We ran r²SCAN on KOsO2Cl2 (C2221) and found that its V/N is 17.1 A^3/atom.

When Li2AuBi (#216) is calculated with GGA-PBE, the theoretical density is 8.86 g/cc, the formation energy ΔEcp relative to the most competing phases is 17 meV/atom, the energy of cohesion is 2.64 eV/atom and the density of states at the Fermi level is 0.13 per eV per atom.

We ran r²SCAN on K2VAsO5 (P21/m) and found that its total magnetic moment per atom is 0.00 μ_B/atom.

We ran r²SCAN on ScZrAs2 (#123) and found that its theoretical density is 5.84 g/cc, its formation energy ΔEcp relative to the most competing phases is 16 meV/atom, its energy of cohesion is 5.32 eV/atom and its density of states at the Fermi level is 0.36 per eV per atom.

When MnWCl5 (P-6) is calculated with r2SCAN+U, the calculated Eg is 4.10 eV.

When RhNbO4 (#2) is calculated with r²SCAN, the calculated Eg is 0.57 eV.

When MgNi3Be2 (#191) is calculated with r²SCAN, the V/N is 11.2 A^3/atom.

We ran HSE on KNaSO4 (#9) and found that its calculated Eg is 7.08 eV.

We ran GGA-PBE on Zr3Ge2 (#127) and found that its theoretical density is 7.11 g/cc, its formation energy ΔEcp relative to the most competing phases is -5 meV/atom, its energy of cohesion is 6.04 eV/atom and its density of states at the Fermi level is 0.83 per eV per atom.

We ran G₀W₀@r2SCAN, before the exciton on Sr3Ga4O9 (#2) and found that its calculated fundamental gap from G0W0 without electron–hole interaction is 5.52 eV.

When OsBr4 (#65) is calculated with r²SCAN, the calculated Eg is 0.68 eV.

When Li2WO4 (#70) is calculated with GGA-PBE, the calculated smallest valence-to-conduction band separation at the same k-point is 4.98 eV.